DFT results

LaO6Sr2Ta in P21/c, Sc_{La}, 1 in 4
functional: DD-PBE0
calculated largest spacing between adjacent energy levels near the Fermi level: 5.776 eV
calculated energy gap between occupied and unoccupied states: 5.776 eV

HfSe8TaZr2 in C2/m, P_{Se} (site 4 of 4), 1 in 16
functional: MACE-MPA-0 (machine-learned potential)
remark: doubtful: it includes the strain energy of another functional's geometry
energy of substitution: 1.79 eV

Ni3PtSi4 in P21/m, (010)-oriented surface, 8.5 Å film
functional: vdW-DF-cx
remark: doubtful: it includes the strain energy of another functional's geometry
surface formation energy: 2.17 J m⁻²

Hf3N7Ti4 in R3m
functional: PBEsol+DMFT
highest long-lived on-site d-electron moment in the paramagnetic (PM) phase: 0.106 μB
largest equal-time local magnetic moment of any d shell: 1.456 μB

MgSnTi2 in P4/mmm, Ti_{Sn}⁰, 32-atom cell
functional: PBEsol
DOS within ~0.4 eV of EF: 1.065 states/eV per atom

Pb3SrTe4 in Cmmm
functional: TPSSh
calculated largest spacing between adjacent energy levels near the Fermi level: 1.481 eV
calculated energy gap between occupied and unoccupied states: 1.481 eV

Au4MgSc2Sr in R-3m, Ti_{Sc}, 1 in 8
functional: r2SCAN
DOS within ~0.4 eV of EF: 0.597 states/eV per atom

Mo7W5 in C2/m, Mn_{W} (next to 6 Mo and 2 W), 1 in 15
functional: PBEsol
DOS within ~0.4 eV of EF: 0.593 states/eV per atom
spin polarization P close to the Fermi level: 8.15 %
maximum spin magnetic moment on a single atom: 2.117 μB

ZnS in Cm, Si substituting for S (site 4 of 5), 1 in 20
functional: LDA
remark: doubtful
M_tot per cell: 0.222 μB
maximum spin magnetic moment on a single atom: 0.106 μB

Co3FeGa2 in P4/mmm, (101)-oriented surface, 10.8 Å film
functional: HSE06
calculated bandgap energy: 0.00 eV

ceric oxide, (111) thin film, about 9 Å thick, with S for the outermost O
functional: MS0
conduction band minimum below the vacuum level: 6.54 eV

Ti2Al3Pt3 in Pmmn
functional: r2SCAN
elastic Debye temperature θD: 352.9 K

AlNiSc in P-62m, (10-10)-oriented surface, 17.7 Å film
functional: HSE06
E_vac − EF: 3.51 eV

TiRhCo4 in F-43m
functional: BLYP
remark: doubtful
DOS within ~0.4 eV of EF: 1.317 states/eV per atom
spin polarization P close to the Fermi level: -58.31 %
maximum spin magnetic moment on a single atom: 1.509 μB

Al2As3In in Cmc21, (100)-oriented surface, 12.3 Å film
functional: HSE12s
conduction band minimum below the vacuum level: 3.77 eV

Ca3Pd2 in R-3, Pd_{Ca}⁰ (10-fold site), 30-atom cell
functional: HSE06
DOS within ~0.4 eV of EF: 0.363 states/eV per atom